1. calcium hydride (CaH2) in Fm-3m: GGA-PBEsol calculated density 1.808 g cm⁻³, mean nearest-neighbor separation 2.324 angstrom, cell length a 5.368 angstrom, mean distance between the hydrogen site and the 4 closest atoms 2.324 angstrom; vs lab value: CaH2 (orthorhombic, Pnma): density 1.9 g/cm³ (calculated from unit cell)
2. B2 AgMg: r²SCAN bulk resistivity at room temperature 3.7 uOhm cm; vs lab value: resistivity 4.873 μΩ cm